Calculated properties

With rev-vdW-DF2, we obtain for the band of the O-H stretch of weakly hydrogen-bonded OH bonded to Si (the higher in wavenumber of 2 such; one mode per cell) at the reacting site after the step Hf-O-H* + ZrCl4 → Hf-O-ZrCl3* + HCl (earlier: HfCl4 binds at O-H and loses Cl as HCl, then H2O replaces the grafted group's Cl with OH, releasing HCl (three times)) on (101) surface of α-cristobalite SiO₂ with 4.9 Q³ silanols/nm² (cell area 1.6 nm²) (remark: the product may have lower forms) a ⟨d⟩ of the stretching bonds of 0.979 Å. Calculations on the band of the C-H stretch of CH3 bonded to N (the highest in wavenumber of 4 such; one mode per cell) at the reacting site after the step N-H* + Hf(NEtMe)4 → N-Hf(NEtMe)3* + HNEtMe on β-Si3N4(0001) with 6.0 NH2 and 6.0 NH per nm² (1.5 nm² cell) with PBEsol (remark: the product may have lower forms) yield a ⟨d⟩ of the stretching bonds of 1.101 Å.